r²SCAN gives full-Heusler YPd2Bi a density of states at the Fermi level of 0.27 per eV per atom.